DFT results

rSCAN predicts that cubic Ni₃ZnN (space group Pm3̄m, cubic) has an electronic DOS in a window of about ±0.2 eV centered on the Fermi energy of 0.613 states/eV per atom.
rev-vdW-DF2 predicts that monoclinic Co₂Al₅ (space group C2/m, monoclinic) (+2.4% biaxial strain in the (100) plane, other dimensions held) has an electronic DOS in a window of about ±0.2 eV centered on the Fermi energy of 0.437 states/eV per atom.
r2SCAN meta-GGA gives Ba2PbSnO6 (space group P4/mmm) (remark: doubtful) an electronic DOS in a window of about ±0.2 eV centered on the Fermi energy of 0.026 states/eV per atom.
DFT (PBEsol) predicts that monoclinic PtNi₃Si₄ (space group Pm, monoclinic) has an electronic DOS in a window of about ±0.2 eV centered on the Fermi energy of 0.275 states/eV per atom.
WC gives Heusler Rh2CuSn (space group Fm-3m) (+1.2% biaxial strain in the (001) plane) an electronic DOS in a window of about ±0.2 eV centered on the Fermi energy of 0.400 states/eV per atom and an average Fermi velocity of 5.047 10⁵ m/s.
DFT (PBE) predicts that TiNbMo4 (space group P2/m) (at 6 GPa) has an electronic DOS in a window of about ±0.2 eV centered on the Fermi energy of 0.740 states/eV per atom.
RPBE predicts that PdNiGe (space group P4/nmm) has an electronic DOS in a window of about ±0.2 eV centered on the Fermi energy of 0.177 states/eV per atom.
DFT (PBEsol) predicts that HfNb2N3 (space group P-3m1) (at 7.5 GPa) has an electronic DOS in a window of about ±0.2 eV centered on the Fermi energy of 0.393 states/eV per atom.
DFT (PBE) predicts that orthorhombic ordered PtSn₀.₅Si₀.₅ (space group Pmc2₁, orthorhombic) has an electronic DOS in a window of about ±0.2 eV centered on the Fermi energy of 0.269 states/eV per atom.
rev-vdW-DF2 gives orthorhombic PdNiGeSi (space group Pmn2₁, orthorhombic) an electronic DOS in a window of about ±0.2 eV centered on the Fermi energy of 0.257 states/eV per atom.
DFT (PBE) predicts that trigonal CoCu₃In₄ (space group P3m1, trigonal) has an electronic DOS in a window of about ±0.2 eV centered on the Fermi energy of 0.700 states/eV per atom, a spin polarization around the Fermi energy of -43.90 % and a maximum local spin moment of 1.325 Bohr magnetons.
DFT (PBEsol) gives hexagonal Cd₃Al₂Ge₃C₂ (space group P6̄m2, hexagonal) (at 3 GPa) an electronic DOS in a window of about ±0.2 eV centered on the Fermi energy of 0.404 states/eV per atom.
DFT-LDA gives rhombohedral IrCo₃ (space group R3̄m, rhombohedral) an electronic DOS in a window of about ±0.2 eV centered on the Fermi energy of 1.490 states/eV per atom, an average Fermi velocity of 2.719 10⁵ m/s, a spin polarization around the Fermi energy of -26.95 % and a maximum local spin moment of 1.674 Bohr magnetons.
DFT (PBEsol) predicts that Ru2CoNi (space group P-6m2) (on the lattice of Ru2PtNi) has an electronic DOS in a window of about ±0.2 eV centered on the Fermi energy of 1.225 states/eV per atom, a spin polarization around the Fermi energy of 12.96 %, a maximum local spin moment of 1.228 Bohr magnetons, a ħω_p (directional average) of 5.677 eV, an intraband plasma frequency ωp (E ∥ ab) of 6.390 eV and a c-axis Drude plasma frequency of 3.874 eV.
WC predicts that tetragonal gallium antimonide (space group I4̄m2, tetragonal) (at 0.5 GPa) has an electronic DOS in a window of about ±0.2 eV centered on the Fermi energy of 0.391 states/eV per atom and an average Fermi velocity of 11.97 10⁵ m/s.
r2SCAN meta-GGA predicts that a sheet of titanium diselenide has an electronic DOS in a window of about ±0.2 eV centered on the Fermi energy of 0.176 states/eV per atom.
DFT (PBE) predicts that cubic InPb (space group Pm3̄m, cubic) has an electronic DOS in a window of about ±0.2 eV centered on the Fermi energy of 0.503 states/eV per atom, an average Fermi velocity of 12.89 10⁵ m/s, an elastic stiffness constant C11 of 35.47 GPa, an elastic stiffness constant C12 of 39.83 GPa and an elastic stiffness constant C44 of 12.12 GPa.
vdW-DF-cx gives trigonal TaSnPtS₆ (space group P3m1, trigonal) (at 2 GPa) an electronic DOS in a window of about ±0.2 eV centered on the Fermi energy of 0.233 states/eV per atom.
DFT (PBEsol) gives CoNiCuAl3 (space group Amm2) (+1.5% shear strain between [100] and [001]) an electronic DOS in a window of about ±0.2 eV centered on the Fermi energy of 0.440 states/eV per atom, an E_strain of 1.017 meV per atom and a shear stress τ of 1.845 GPa.
PBE+D3(BJ) gives trigonal LiMo₃Se₆ (space group P3̄m1, trigonal) (on the lattice of LiTi3Se6) an electronic DOS in a window of about ±0.2 eV centered on the Fermi energy of 0.715 states/eV per atom.
WC predicts that tetragonal Ta₂CN (space group P4/nmm, tetragonal) has an electronic DOS in a window of about ±0.2 eV centered on the Fermi energy of 0.344 states/eV per atom.
WC predicts that cubic molybdenum phosphide (space group Fm3̄m, cubic) has an electronic DOS in a window of about ±0.2 eV centered on the Fermi energy of 1.219 states/eV per atom, an average Fermi velocity of 3.828 10⁵ m/s and a total energy with respect to the WC structure type of 672.6 meV per atom.
DFT (PBEsol) gives cubic ZnPt (space group Pm3̄m, cubic) an electronic DOS in a window of about ±0.2 eV centered on the Fermi energy of 0.460 states/eV per atom.
DFT (PBE) gives CuGaBTe4 (space group I-4) (-2% uniaxial strain along [001]) an electronic DOS in a window of about ±0.2 eV centered on the Fermi energy of 0.408 states/eV per atom, an E_strain of 1.511 meV per atom and a σ (uniaxial, tension positive) of -0.842 GPa.
DFT (PBE) predicts that PdNi3Ge2Si2 (space group Pm) (-0.75% biaxial strain in the (010) plane) has an electronic DOS in a window of about ±0.2 eV centered on the Fermi energy of 0.292 states/eV per atom, an E_strain of 0.808 meV per atom and a mean in-plane normal stress in the tension-positive convention of -1.321 GPa.
r2SCAN meta-GGA gives orthorhombic CoNiGeSi (space group Pmc2₁, orthorhombic) (-1.5% uniaxial strain along [100]) an electronic DOS in a window of about ±0.2 eV centered on the Fermi energy of 0.340 states/eV per atom.
rVV10 predicts that rhombohedral Hf₃TaN₄ (space group R3̄m, rhombohedral) has an electronic DOS in a window of about ±0.2 eV centered on the Fermi energy of 0.349 states/eV per atom.
WC gives Cr6SiAs (space group Pm-3) (remark: doubtful) an electronic DOS in a window of about ±0.2 eV centered on the Fermi energy of 0.728 states/eV per atom.
In experiments on TiN (Fm-3m), the shear modulus is 210 GPa (polycrystal, 298 K), the Young's modulus is 345 GPa, the C11 is 625 GPa (cubic) and the C12 is 165 GPa (cubic). DFT (PBEsol) gives rock-salt TiN (space group Fm-3m) an electronic DOS in a window of about ±0.2 eV centered on the Fermi energy of 0.405 states/eV per atom, an average Fermi velocity of 7.285 10⁵ m/s, a Voigt–Reuss–Hill shear modulus of 198.8 GPa, a polycrystalline Young's modulus (Hill) of 489.7 GPa, an elastic stiffness constant C11 of 644.5 GPa and an elastic stiffness constant C12 of 134.2 GPa.
DFT (PBEsol) predicts that tetragonal CaVSi (space group P4/nmm, tetragonal) (on the lattice of CaMnSi) has an electronic DOS in a window of about ±0.2 eV centered on the Fermi energy of 0.713 states/eV per atom.
r2SCAN meta-GGA predicts that palladium has an electronic DOS in a window of about ±0.2 eV centered on the Fermi energy of 2.076 states/eV per atom and an average Fermi velocity of 2.879 10⁵ m/s.
DFT (PBE) gives rhombohedral Li₂VOsO₆ (space group R3, rhombohedral) an electronic DOS in a window of about ±0.2 eV centered on the Fermi energy of 0.563 states/eV per atom.